## reaction of WO(OH)3Cl with H2O to form WO(OH)4 and HCl in the gas phase
ωB97X-D3(BJ) results
R_W–Cl (reacting bond in reactant 1): 2.38 Å
Mayer bond order (MBO) of the reactive W–Cl bond in the first reactant: 0.90
W partial charge in the first reactant (Hirshfeld scheme): 0.86 e
separation between the H and O atoms of the second reactant's reacting bond: 0.96 Å
Mayer bond order (MBO) of the reactive H–O bond in the second reactant: 1.00